DFT-HSE06 gives Mn1 N3 O6 Rb1 [R3, no. 146] a calculated energy band gap of 3.91 eV.